DFT results

Compound	Symmetry	Case	Method	Electron affinity [eV]
CsSb2F7(010) slab	C2/c, no. 15	2 F termination above F, from the bulk band edges	DFT-r2SCAN	2.52
Cd(NH3)2B6O10N2H6(100) slab	Fdd2, no. 43	O (out of CdN2O2) termination above B (out of NH3BO), O, B, half a layer of H, half a layer of O, half a layer of H, NH3O (out of NH3BO), HB, CdN2O (out of CdN2O2) and HB, from the bulk band edges	DFT-HSE06	2.12